r2SCAN gives a Zn atom (bonded to 5 O; 3.95 Å from the defect) at an O vacancy (charge 0; the missing O was bonded to 3 Zn; nearest metals Zn at 1.5 Å, Zn at 1.7 Å, Zn at 1.7 Å, Zn at 2.9 Å and Zn at 3.2 Å) in amorphous In-Zn oxide (In:Zn = 1:2) (remark: such values missed their lab check; a learned potential made the glass; the sign means little, as η is near 1) a quadrupole coupling C_Q of ⁶⁷Zn of 12.1 MHz and a field-gradient asymmetry η of 0.94.
r2SCAN predicts that a Zn atom (bonded to 4 O at 1.93 to 2.11 Å) in amorphous In-Ga-Zn oxide (In:Ga:Zn = 1:3:6) (defect-free, quenched sample 8) (remark: such values missed their lab check; a learned potential made the glass) has a quadrupole coupling C_Q of ⁶⁷Zn of -23.8 MHz and a field-gradient asymmetry η of 0.69.
HSE06 on r2SCAN geometries gives a Zn atom (bonded to 5 O; 3.18 Å from the defect) at interstitial H (charge -1; as H on metal; nearest metals Zn at 1.7 Å, In at 1.9 Å, In at 3.1 Å, Zn at 3.2 Å and In at 3.2 Å) in amorphous In-Ga-Zn oxide (In:Ga:Zn = 4:1:1) (remark: such values missed their lab check; a learned potential made the glass; usually not the lowest form at this charge) a quadrupole coupling C_Q of ⁶⁷Zn of 12.0 MHz.
LAK on r2SCAN geometries gives a Zn atom (bonded to 4 O; 3.99 Å from the defect) at interstitial H (charge +1; as a hydroxyl; nearest metals Ga at 2.6 Å, In at 2.7 Å, In at 2.8 Å, In at 2.9 Å and Zn at 3.3 Å) in amorphous In-Ga-Zn oxide (In:Ga:Zn = 5:1:6) (remark: such values missed their lab check; a learned potential made the glass) a quadrupole coupling C_Q of ⁶⁷Zn of 28.2 MHz.
r2SCAN predicts that a Zn atom (with a share of the trapped electrons; neighbours O at 1.92, 2.03 and 2.11 Å; nearest metal In at 2.49 Å; 4.28 Å from the defect) at interstitial H (charge -1; as a hydroxyl; nearest metals In at 2.3 Å, In at 2.5 Å, Zn at 2.5 Å, Zn at 2.6 Å and Zn at 2.7 Å) in amorphous InGaZnO_x (In/Ga/Zn molar ratio 2/1/3) (remark: such values missed their lab check; a learned potential made the glass; metals trap two of the electrons, and in HSE06 such forms are almost never as stable as charge +1) has a quadrupole coupling C_Q of ⁶⁷Zn of -25.6 MHz and a field-gradient asymmetry η of 0.44.
LAK on r2SCAN geometries predicts that a Zn atom (bonded to 4 O; 3.74 Å from the defect) at interstitial H (charge -1; as a hydroxyl; nearest metals Zn at 2.4 Å, Zn at 2.5 Å, Ga at 2.6 Å, Ga at 2.8 Å and Zn at 3.0 Å) in amorphous Ga-Zn oxide (Ga:Zn = 1:1) (remark: such values missed their lab check; a learned potential made the glass; metals trap two of the electrons; includes a lasting rearrangement of the glass) has a quadrupole coupling C_Q of ⁶⁷Zn of 16.9 MHz.
HSE06 on r2SCAN geometries predicts that a Zn atom (neighbours O at 1.83, 1.86 and 1.91 Å; nearest metal Ga at 2.94 Å; 2.4 Å from the defect) at an O vacancy (charge +2; the missing O was bonded to 4 Zn; nearest metals Zn at 2.3 Å, Zn at 2.4 Å, Zn at 2.4 Å, Zn at 3.3 Å and Zn at 3.4 Å) in glassy InGaZnO4 (remark: such values missed their lab check; a learned potential made the glass) has a quadrupole coupling C_Q of ⁶⁷Zn of 57.2 MHz and a field-gradient asymmetry η of 0.37.
r2SCAN gives a Zn atom (bonded to 4 O and 1 H; to 4 O without the defect; 1.93 Å from the defect) at an O vacancy holding two H (charge 0; as two H on metals; the missing O was bonded to 2 Ga and 2 Zn; nearest metals Ga at 2.2 Å, Ga at 2.4 Å, Zn at 2.5 Å, Zn at 2.6 Å and Ga at 3.6 Å) in amorphous Ga-Zn-O with Ga:Zn = 2:1 (remark: such values missed their lab check; a learned potential made the glass) a quadrupole coupling C_Q of ⁶⁷Zn of -15.8 MHz and a field-gradient asymmetry η of 0.62.
r2SCAN predicts that a Zn atom (with a share of the trapped electrons; neighbours O at 1.94, 1.95 and 2.20 Å; nearest metal In at 2.61 Å; 4.12 Å from the defect) at interstitial H (charge -1; as a hydroxyl; nearest metals Ga at 2.4 Å, In at 2.5 Å, Ga at 2.7 Å, Zn at 2.7 Å and In at 2.7 Å) in amorphous InGaZnO_x (In/Ga/Zn molar ratio 2/1/1) (remark: such values missed their lab check; a learned potential made the glass; metals trap two of the electrons, and in HSE06 such forms are almost never as stable as charge +1; includes a lasting rearrangement of the glass; the sign means little, as η is near 1) has a quadrupole coupling C_Q of ⁶⁷Zn of -23.2 MHz and a field-gradient asymmetry η of 1.
HSE06 on r2SCAN geometries gives a Zn atom (bonded to 4 O at 1.91 to 2.17 Å) in amorphous Ga-Zn-O with Ga:Zn = 1:5 (defect-free, melt-quenched sample 7) (remark: such values missed their lab check; a learned potential made the glass) a quadrupole coupling C_Q of ⁶⁷Zn of 28.9 MHz.
r2SCAN gives a Zn atom (bonded to 4 O; 2.44 Å from the defect) at an O vacancy (charge +2; the missing O was bonded to 1 Ga and 3 Zn; nearest metals Zn at 2.3 Å, Zn at 2.4 Å, Zn at 2.7 Å, Ga at 3.0 Å and Ga at 3.5 Å) in amorphous Ga-Zn-O with Ga:Zn = 1:2 (remark: such values missed their lab check; a learned potential made the glass) a quadrupole coupling C_Q of ⁶⁷Zn of 31.8 MHz and a field-gradient asymmetry η of 0.38.
HSE06 on r2SCAN geometries predicts that a Zn atom (bonded to 4 O at 1.95 to 2.05 Å) (the 3rd highest in coupling of 3 such) in amorphous InGaZnO_x (In/Ga/Zn molar ratio 1/1/4) (defect-free, melt-quenched sample 5) (remark: such values missed their lab check; a learned potential made the glass) has a quadrupole coupling C_Q of ⁶⁷Zn of -16.3 MHz.
LAK on r2SCAN geometries gives a Zn atom (bonded to 5 O; 3.82 Å from the defect) at interstitial H (charge -1; as a hydroxyl; nearest metals In at 2.4 Å, In at 2.5 Å, In at 2.6 Å, Zn at 2.6 Å and In at 2.9 Å) in amorphous In-Zn-O with In:Zn = 2:1 (remark: such values missed their lab check; a learned potential made the glass; the structure isn't a minimum in HSE06; it may ionize in a larger cell; metals trap two of the electrons, and in HSE06 such forms are almost never as stable as charge +1; includes a lasting rearrangement of the glass) a quadrupole coupling C_Q of ⁶⁷Zn of 27.8 MHz.
r2SCAN predicts that a Zn atom (bonded to 5 O at 1.96 to 2.33 Å) in amorphous InGaZnO_x (In/Ga/Zn molar ratio 1/2/1) (defect-free, melt-quenched sample 6) (remark: such values missed their lab check; a learned potential made the glass) has a quadrupole coupling C_Q of ⁶⁷Zn of 9.7 MHz and a field-gradient asymmetry η of 0.21.
r2SCAN predicts that a Zn atom (bonded to 4 O; 2.73 Å from the defect) at an O vacancy holding one H (charge +1; as H on metal; the missing O was bonded to 2 Ga; nearest metals Ga at 1.8 Å, Ga at 2.4 Å, Zn at 2.7 Å, Ga at 2.9 Å and Zn at 3.0 Å) in amorphous In-Ga-Zn oxide (In:Ga:Zn = 1:4:1) (remark: such values missed their lab check; a learned potential made the glass) has a quadrupole coupling C_Q of ⁶⁷Zn of -22.4 MHz and a field-gradient asymmetry η of 0.67.
LAK on r2SCAN geometries predicts that a Zn atom (bonded to 4 O; 2.40 Å from the defect) at interstitial H (charge -1; as a hydroxyl; nearest metals Zn at 2.4 Å, Zn at 2.5 Å, Zn at 2.5 Å, Ga at 2.5 Å and Zn at 2.9 Å) in amorphous InGaZnO_x (In/Ga/Zn molar ratio 1/1/2) (remark: such values missed their lab check; a learned potential made the glass; it may ionize in a larger cell; metals trap two of the electrons, and in HSE06 such forms are almost never as stable as charge +1) has a quadrupole coupling C_Q of ⁶⁷Zn of -18.0 MHz.
r2SCAN predicts that a Zn atom (bonded to 4 O; 3.52 Å from the defect) at an O vacancy (charge +2; the missing O was bonded to 1 In and 3 Zn; nearest metals Zn at 2.1 Å, Zn at 2.1 Å, In at 2.5 Å, Zn at 2.8 Å and In at 3.3 Å) in amorphous In-Zn-O with In:Zn = 1:3 (remark: such values missed their lab check; a learned potential made the glass) has a quadrupole coupling C_Q of ⁶⁷Zn of -16.8 MHz and a field-gradient asymmetry η of 0.15.
LAK on r2SCAN geometries gives a Zn atom (bonded to 4 O; 3.79 Å from the defect) at an O vacancy holding one H (charge -1; as H on metal; the missing O was bonded to 4 Zn; nearest metals Zn at 1.7 Å, Zn at 1.8 Å, Zn at 1.9 Å, Zn at 2.1 Å and Zn at 3.2 Å) in amorphous In-Zn-O with In:Zn = 1:5 (remark: such values missed their lab check; a learned potential made the glass; it may ionize in a larger cell; metals trap two of the electrons, and in HSE06 such forms are almost never as stable as charge +1) a quadrupole coupling C_Q of ⁶⁷Zn of -23.5 MHz.
LAK on r2SCAN geometries gives a Zn atom (bonded to 4 O; 3.28 Å from the defect) at an O vacancy holding one H (charge +1; as H on metal; the missing O was bonded to 2 Ga and 1 Zn; nearest metals Ga at 1.7 Å, Ga at 1.7 Å, Zn at 2.6 Å, Ga at 3.5 Å and Zn at 3.5 Å) in amorphous InGaZnO_x (In/Ga/Zn molar ratio 2/3/1) (remark: such values missed their lab check; a learned potential made the glass; includes a lasting rearrangement of the glass) a quadrupole coupling C_Q of ⁶⁷Zn of 14.7 MHz.
HSE06 on r2SCAN geometries gives a Zn atom (bonded to 4 O; 2.53 Å from the defect) at an O vacancy holding two H (charge 0; as two H on metals; the missing O was bonded to 3 In; nearest metals In at 1.9 Å, In at 2.3 Å, In at 2.4 Å, Zn at 3.2 Å and Zn at 3.3 Å) in amorphous In-Zn-O with In:Zn = 1:1 (remark: such values missed their lab check; a learned potential made the glass; includes a lasting rearrangement of the glass) a quadrupole coupling C_Q of ⁶⁷Zn of 21.2 MHz.
LAK on r2SCAN geometries predicts that a Zn atom (bonded to 5 O; 2.69 Å from the defect) at interstitial H (charge -1; as H on metal; nearest metals In at 1.8 Å, In at 2.0 Å, Zn at 2.5 Å, Zn at 2.7 Å and In at 2.9 Å) in amorphous InGaZnO_x (In/Ga/Zn molar ratio 5/1/3) (remark: such values missed their lab check; a learned potential made the glass; usually not the lowest form at this charge) has a quadrupole coupling C_Q of ⁶⁷Zn of -14.5 MHz.
HSE06 on r2SCAN geometries gives a Zn atom (bonded to 4 O; 3.49 Å from the defect) at an O vacancy holding one H (charge -1; as H on metal; the missing O was bonded to 1 In, 1 Ga and 2 Zn; nearest metals Ga at 1.8 Å, Zn at 1.8 Å, In at 2.4 Å, Zn at 2.4 Å and Ga at 2.6 Å) in amorphous InGaZnO_x (In/Ga/Zn molar ratio 3/2/1) (remark: such values missed their lab check; a learned potential made the glass; it may ionize in a larger cell; metals trap two of the electrons, and in HSE06 such forms are almost never as stable as charge +1; the sign means little, as η is near 1) a quadrupole coupling C_Q of ⁶⁷Zn of -26.5 MHz.